According to hybrid DFT (HSE06), an O vacancy with 2 of its neighboring O swapped for 2 N, near the a-Al$_2$O$_3$/a-InGaZnO$_4$ interface (within non-crystalline InGaZnO$_4$, 0.2 Å from interface no. 1) (remark: one site in one model; involves a charge at which two N have bonded as N2 or its anion) has a net spin magnetic moment in charge state +6 of 0.00 μB.